First-principles data

Formula, Space group, Functional, ΔE_f [eV per atom]
In3GaAs4, Amm2, HSE06, -0.30